Computed values

HSE06 run on ordered Ba1.5Sr0.5SnO3 (P-3m1, No. 164) finished: calculated band gap = 2.70 eV
HSE06 run on Ni5CoS8 (F-43m, No. 216) finished: calculated band gap = 0.00 eV